Simulation summary

According to N12, Ru6Ta5MoNi4 in Fmm2 (remark: doubtful: it includes the strain energy of another functional's geometry) has a mixing enthalpy with respect to P4mm Ru3Mo3Ni2 and P4mm Ru3Ta3Ni2 of -19.29 meV atom⁻¹.